DFT results

| formula | case | method | remark | segregation energy at the most stable site, relative to an interstitial site in bulk Ru (negative = favorable segregation) [eV] |
|---|---|---|---|---|
| B solute at the (11$\bar{2}$2)[1$\bar{1}$00] symmetrical tilt grain boundary in hcp Ru | one solute atom per 0.95 nm² | r2SCAN | this method missed its lab check | -1.52 |